DFT results

An O atom (bonded to 3 Ga; 2.84 Å from the defect) at an O vacancy holding one H (charge +1; as H on metal; the missing O was bonded to 1 Ga and 3 Zn; nearest metals Ga at 1.7 Å, Zn at 2.1 Å, Zn at 2.1 Å, Zn at 2.3 Å and Ga at 3.0 Å) in amorphous indium gallium zinc oxide with an atomic ratio of In:Ga:Zn = 1:3:2 was studied in r2SCAN (remark: such values missed their lab check; a learned potential made the glass), where its ¹⁷O C_Q equals 4.73 MHz and its EFG tensor asymmetry equals 0.48.

an isolated pair of neutral Ir atoms (lowest electronic state found, spin-unrestricted) was studied in scalar-relativistic r²SCAN, where its difference between the numbers of majority- and minority-spin electrons at 0.45 Å equals 0.00, its difference between the numbers of majority- and minority-spin electrons at 0.5 Å equals 2, its difference between the numbers of majority- and minority-spin electrons at 0.6 Å equals 2, its difference between the numbers of majority- and minority-spin electrons at 0.7 Å equals 4, its difference between the numbers of majority- and minority-spin electrons at 0.8 Å equals 4 and its difference between the numbers of majority- and minority-spin electrons at 0.9 Å equals 4.

Decohesion between adjacent (0001) planes in Zn (zinc) in P6_3/mmc, No. 194 (interlayer spacing 2.46 Å at the cleavage plane) was studied in r2SCAN, where its surface broken bond density D_b equals 50.9 per nm² and its longitudinal modulus along the plane normal equals 60 GPa.

the polar o-phase of Hf0.5Zr0.5O2 (Pca2₁) (ε = +2% (biaxial), (001) film, Hf16Zr16O64 SQS supercell, uniform P reversal along the tetragonal-mediated path) was studied in r²SCAN+rVV10 (remark: the tetragonal structure is no minimum here, so the path may pass by others), where its average anion displacement relative to the cations equals 0.529 Å and its average effective charge carried by an anion during switching equals -1.87 e.

Within r²SCAN+rVV10, Ruddlesden-Popper Sr3Ti2O7 ((001) film clamped to the lattice of LaNiO3, space group Ccce, the ideal Ruddlesden-Popper cell's axes a ≤ b) (remark: not checked against measurements) is found to have a cell parameter a of 3.806 Å, a b-axis length of 3.806 Å, a cell length c of 20.652 Å, a V per formula unit of 149.55 Å3 and an average bond angle at the anions bridging octahedra of 172.9 deg.

Within ωB97X-D3(BJ), gaseous Zr(OtBu)3⁻ (singlet, anion of: tris(tert-butoxo)zirconium) is found to have a ZPE of 10.223 eV.

Within r²SCAN+rVV10//rev-vdW-DF2, the reaction 3 Al3Ti(s) + Ti(N(CH3)2)2Cl2(g) → 2 AlN(s) + 4 TiC(s) + 19/3 Al(s) + 1/3 [AlCl3]2(g) + 6 H2(g) (remark: this method missed its lab check, putting depositions too far uphill) is found to have an electronic contribution to the reaction energy of -5.84 eV, a free energy of reaction, ΔG_r, at 200 °C and a partial pressure of 1 bar for each gas of -9.81 eV, a free energy of reaction, ΔG_r, at 300 °C and a partial pressure of 1 bar for each gas of -10.36 eV and a free energy of reaction, ΔG_r, at 400 °C and a partial pressure of 1 bar for each gas of -10.91 eV.

gaseous InH(NH3)⁺ (doublet, cation of: amminehydridoindium) was studied in ωB97X-D3(BJ), where its central atom–ligand distance d(In–H) equals 1.746 Å, its In–N interatomic distance equals 2.345 Å and its H–In–N angle equals 104 deg.

An O atom (bonded to 2 In, 1 Ga and 1 Zn; 3.93 Å from the defect) at interstitial H (charge -1; as a hydroxyl; nearest metals Ga at 2.4 Å, Ga at 2.5 Å, Zn at 2.8 Å, Ga at 2.9 Å and Ga at 3.1 Å) in amorphous InGaZnO4 was studied in HSE06 on r²SCAN geometries (remark: such values missed their lab check; a learned potential made the glass; metals trap two of the electrons, and in HSE06 such forms are almost never as stable as charge +1), where its ¹⁷O C_Q equals -2.00 MHz.

Within ωB97M-V//ωB97X-D3(BJ), the reaction SbBr3(g) + e⁻ → SbBr2⁻(g) + Br(g) (remark: not checked against measurements; a ground state's spin is unsure) is found to have a thermochemical threshold E_th(0 K) of 0.68 eV.

an isolated Mo adatom on Cu(111) whose top layer contains Sb at a fraction of 1/4 was studied in r²SCAN+rVV10 (remark: functionals disagree on its spin; the added element's arrangement is assumed), where its nearest-neighbor Cu distance at the lowest-energy site equals 2.62 Å, its elevation above the unadsorbed surface's outermost atom at the energetically lowest site equals 1.33 Å, its q_Bader at the most stable adsorption site equals 0.50 e and its abs(m_s) of the adatom from Hirshfeld partitioning, lowest-energy adsorption site equals 3.55 μ_B.

the gas-phase reaction Ti(NEt2)4 + H2O → Ti(NEt2)3(OH) + HNEt2 was studied in PBE0-D3(BJ), where its magnitude of the imaginary vibrational frequency at the first-order saddle point equals 580 1/cm, its TS O-H bond distance (cleaving bond) equals 1.122 Å, its TS Ti-N bond distance (cleaving bond) equals 2.138 Å, its N-H distance of the forming bond at the TS equals 1.383 Å and its Ti-O distance of the forming bond at the TS equals 2.296 Å.

Within HSE06 at r²SCAN's lattice, the fluorine-arsenic pair (F_O–As_Si) in α-quartz silica in P3_221, No. 154 (charge state 0, C1 symmetry) is found to have a F-Si bond distance at the defect site of 1.569 Å.

The reaction SiH2Cl2(g) → SiH2Cl* + Cl* (dissociative adsorption; SiH2Cl goes to the Ge atom and Cl to the Si atom) at the two atoms of one dimer (bare Si and bare Ge) on pseudomorphic Si0.5Ge0.5(001)-2×1 on the Si lattice (−2.0% strain), with co-adsorbed H on sites surrounding the reaction site (lateral cell area of 2.36 nm²) was studied in transition-state theory on r²SCAN+rVV10 (remark: this method missed its lab check on barriers; a barrierless path may exist; one random arrangement of the alloy), where its log₁₀ of the rate of crossing the barrier from the gas, per free site, in s⁻¹, at p = 1 Torr and T = 400 °C equals 2.4, its log₁₀ of the rate of crossing the barrier from the gas, per free site, in s⁻¹, at p = 1 Torr and T = 600 °C equals 2.2, its log₁₀ of the rate of crossing the barrier from the gas, per free site, in s⁻¹, at p = 1 Torr and T = 800 °C equals 2.0, its log₁₀ of the rate of crossing the barrier from the gas, per free site, in s⁻¹, at p = 1 Torr and T = 1000 °C equals 2.0, its log10 of the surface reaction rate constant in s⁻¹, starting from the adsorbed state, at 400 °C equals 10.6 and its log10 of the surface reaction rate constant in s⁻¹, starting from the adsorbed state, at 600 °C equals 10.8.

gaseous Ir(C2H5)F5 was studied in r²SCAN-D4//ωB97X-D3(BJ) (remark: strong spin-orbit coupling is left out), where its energy of the doublet relative to the quartet equals 48.4 kJ/mol.

Within CCSD(T)//ωB97X-D3(BJ), the gas-phase dissociative electron attachment e⁻ + SiBr → Si⁻ + Br (remark: not checked against measurements) is found to have a thermochemical threshold E_th(0 K) of 2.26 eV.

O vacancy in the vicinity of the a-SiO2/a-HfO2 interface (3-coordinated site (all Hf) in amorphous HfO2, 2.7 Å away from interface 1) was studied in HSE06 (remark: one site in one model; shallow levels aren't counted; includes a wider rearrangement of the stack; a lower structure may be missing), where its stable charge state at the a-HfO2 VBM equals 2 e and its most stable charge state when E_F lies at the CBM of a-HfO2 equals 0.00 e.

Within PBEsol, La-substituted wurtzite Al0.75Sc0.25N (4.17% cation-site substitution) (zero stress, single Al34Sc12La2N48 SQS, monodomain state) (remark: the same calculation in r2SCAN+rVV10 missed its lab check) is found to have a piezoelectric charge coefficient (d33) of 16.5 pm/V, a piezoelectric charge coefficient (d31) of -6.4 pm/V, a piezoelectric charge coefficient (d15) of -4.4 pm/V and a piezoelectric strain coefficient d33,f of a laterally clamped film, along c of 9.63 pm/V.

Within r2SCAN, a nitrogen interstitial defect (N_i) in rhombohedral aluminum fluoride (remark: the guest may have taken a host atom's site) is found to have a net atomic charge of N from Bader analysis, defect charge state +3 of 0.91 e and a net atomic charge of N from Bader analysis, defect charge state -3 of -2.38 e.

Within LAK on r²SCAN geometries, an O atom (bonded to 4 In at 2.13 to 2.18 Å) in amorphous indium gallium oxide with an atomic In:Ga ratio of 3:1 (pristine, quenched model 1) (remark: such values missed their lab check; a learned potential made the glass; the sign means little, as η is near 1) is found to have a ¹⁷O C_Q of -1.93 MHz.

Within PBEsol, a free-standing 1 nm thick (110) film of CoAl in Pm-3m (5 atomic layers) is found to have an optimized spacing between layers 1 and 2, counted from the top surface of 2.010 Å, an optimized spacing between layers 2 and 3, counted from the top surface of 1.990 Å and an optimized spacing between layers 3 and 4, counted from the top surface of 1.990 Å.

Within PBE0-D3(BJ)/SMD//B3LYP-D4, the aqueous H2O2 etch step on an oxidized Hf nitride surface (cluster Hf(OH)3-NHHf(OH)3, Hf-N bond broken, O-O bond kept) (3 added explicit waters, c(etchant) = 1 mol/L, via initial addition of the new group to the metal) (remark: this method missed its lab check; no saddle was found, so a constrained structure stands in for it; includes the metal's uptake of water; the metal may hold too few waters; forms with a further bridge, which can be much lower, were left out) is found to have a free energy at 25 °C of the third activated complex (cleavage of the Hf-N bond) with the separated reactants taken as zero of -94.6 kJ/mol.

the gas-phase reaction TeCl(OiPr) → TeCl + OiPr was studied in ωB97M-V//PBE0-D3(BJ) (remark: not checked against measurements; spin-orbit coupling is treated only roughly), where its BDE_298 equals 220.7 kJ/mol, its reaction Gibbs free energy at 298 K and 1 bar equals 173 kJ/mol, its reaction Gibbs free energy at 500 K and 1 bar equals 139 kJ/mol and its reaction Gibbs free energy at 700 K and 1 bar equals 105 kJ/mol.

Zr on Al's site in Al3Zr in I4/mmm (the 4d Al site, D023 structure) was studied in PBEsol + dilute-defect thermodynamics (remark: not checked against measurements), where its E_f,eff (low T, stoichiometric composition) equals 1.95 eV.